Task: estimate the r2SCANh result for Ag2MgGeSe4 [I-4].
Answer: computed bandgap energy 1.6 eV